- Cu$_2$S$_2$SeSn (space group Cmc2$_1$, #36): QSGW E$_g$^dir (QSGW) 1.00 eV
- Hf4GaC2 (space group Cmcm): r²SCAN+rVV10 atomic volume 16 Å³ per atom
- Cu$_3$O$_6$Pd (space group P2/m, #10): r²SCAN heat of formation -0.6 eV/atom
- OZr$_3$ (space group R32, #155): r²SCAN density ρ 6.69 g/cm³, energy relative to the most stable decomposition products -12 meV per atom, energy of cohesion 6.50 eV/atom, density of states at the Fermi energy 0.37 per eV per atom